Calculations on AuCuCoSn in P3m1, no. 156 (under an applied pressure of 10 GPa) with r²SCAN yield a lattice constant a of 3.884 Å, a lattice constant c of 4.821 Å, a density of 11.55 g/cm³, a mean distance to the nearest neighbour of 2.455 Å, a shortest distance from Au to its first shell of neighbours of 2.531 Å and a longest distance from Au to its first shell of neighbours of 2.559 Å.

Calculations on Sc$_2$IrAg in P4/mmm, no. 123 with r²SCAN yield a lattice constant a of 3.188 Å, a lattice constant c of 7.180 Å, a density of 8.877 g/cm³ and a mean distance to the nearest neighbour of 2.835 Å.